{"compound": "cubic CsRbAl2Cl6", "space_group": "F-43m, no. 216", "system": "in the CsRbTl2Cl6 lattice", "method": "r2SCAN", "mean nearest-neighbor separation [Å]": 2.775, "⟨d⟩ from the Al site to its 6 NNs [Å]": 2.783}
{"compound": "orthorhombic Ga2SbAs", "space_group": "Pmm2, no. 25", "system": "(001) plane strained biaxially by +2%, remaining dimensions unchanged", "method": "PBE", "mean nearest-neighbor separation [Å]": 2.582, "shortest Ga nearest-neighbour distance [Å]": 2.529, "longest Ga bond length in the first coordination shell [Å]": 2.734}